Simulation summary

Calculations on the reaction Ru(chd)(CO)3* → Ru(cyclo[CH2CHCHCHCHCH])(CO)3* + H* on Ru(0001) precovered with 3.8 CO per nm² (1.59 nm² cell, chd: 1,3-cyclohexadiene) with optB88-vdW//rev-vdW-DF2 (remark: the same calculation in rev-vdW-DF2 missed its lab check on clean surfaces' barriers; it binds differently on the clean surface) yield a transition-state energy relative to that on the clean surface, both referenced to the gas phase of 0.37 eV.
With ωB97X-D3(BJ), we obtain for the gas-phase transition structure for abstraction by F from Ta(CH3O)5, forming Ta(CH3O)4(HCHO) and HF (on the doublet potential energy surface) a r(C–H) for the bond being broken of 1.32 Å, a Mayer bond index of the breaking C···H bond of 0.58, a d(F–H) of the forming bond of 1.28 Å and a forming-bond F-H Mayer BO of 0.32.
With r²SCAN+rVV10, we obtain for the reaction O-SiH2I* + N2O → O-SiHI(OH)* + N2 (oxidant's insertion; following O-H* + SiH2I2 → O-SiH2I* + HI; the grafted Si is bonded to one O of the surface) on (101) surface of α-cristobalite SiO2 with 4.9 Q³ silanols per nm² (lateral cell size 1.63 nm²) an ε_HOMO of the starting slab relative to the vacuum level of -7.12 eV, a slab LUMO energy relative to vacuum before the reaction step of -1.46 eV, an outward dipole change Δμ per cell (TS − initial surface) of 0.08 e Å and a TS partial charge on the reacting Si atom (Hirshfeld partitioning) of 0.35 e.
Calculations on a Mg_B-Be_B pair in c-BN (charge -1, spin 1/2, about Cs symmetry, nucleus: N with 2 B at 1.49 Å, 1 Be at 1.64 Å and 1 Mg at 1.85 Å, with the most spin) with DD-PBE0 on HSE06 geometries yield a ¹⁴N isotropic hyperfine coupling constant of 28.8 MHz, a ¹⁴N dipolar HFCC A_dip (A∥ = A_iso + 2A_dip) of 30.4 MHz, a quadrupolar coupling constant C_Q for nitrogen-14 of 2.97 MHz and a spin-up minus spin-down electron count in the atom's Voronoi cell of 0.545 electrons.
With DFT (r2SCAN), we obtain for an ordered alloy with silicon at a site fraction x = 1/8 on the arsenic sublattice of GaAs (space group F-43m) (Ga8As7Si (F-43m), uncharged cell, pure shear stress on (111) along [11-2], other stresses zero) a τ_true(γ = 21%) of 5.04 GPa, a τ_true(γ = 24.5%) of 5.52 GPa, a τ_true(γ = 28%) of 5.90 GPa, a τ_true(γ = 31.5%) of 6.17 GPa, a τ_true(γ = 35%) of 6.28 GPa and a τ_true(γ = 38.5%) of 6.20 GPa.
Calculations on an In atom (neighbours O at 2.10, 2.11, 2.14 and 2.20 Å; H at 1.83 Å; nearest metal In at 3.18 Å; 1.83 Å from the defect) at an O vacancy holding one H (charge +1; as H on metal; the missing O was bonded to 3 In and 1 Zn; nearest metals In at 2.1 Å, In at 2.2 Å, Zn at 2.2 Å, In at 2.4 Å and Ga at 2.9 Å) in amorphous indium gallium zinc oxide with an atomic ratio of In:Ga:Zn = 3:1:1 with r²SCAN ΔSCF (remark: not checked against measurements; a learned potential made the glass; without the cell's charged background, about 0.2 eV higher per unit of positive charge) yield an In 3d BE shift vs. mean In BE of the defect-free film of 0.14 eV.
With binary-encounter-Bethe (BEB) theory on G0W0 levels//ωB97X-D3(BJ), we obtain for gaseous AlMe3(NCMe) (name: (acetonitrile)trimethylaluminium) (remark: not checked against measurements) a total electron-impact ionization cross section Q_ion(70 eV) of 20.5 Å², a total electron-impact ionization cross section Q_ion(100 eV) of 19.6 Å², a total electron-impact ionization cross section Q_ion(200 eV) of 15.2 Å², a total electron-impact ionization cross section Q_ion(500 eV) of 8.71 Å² and a total electron-impact ionization cross section Q_ion(1000 eV) of 5.23 Å².
With ωB97X-D3(BJ), we obtain for the transition state of the gas-phase protolysis B(CH3)(NH2)2 + NH3 → B(NH2)3 + CH4 (singlet path) a r(B–C) for the bond being broken of 2.00 Å, a Mayer bond index of the breaking B···C bond of 0.65, a r(H–N) for the bond being broken of 1.24 Å, a Mayer bond index of the breaking H···N bond of 0.46, a d(B–N) of the forming bond of 1.60 Å and a forming-bond B-N Mayer BO of 0.77.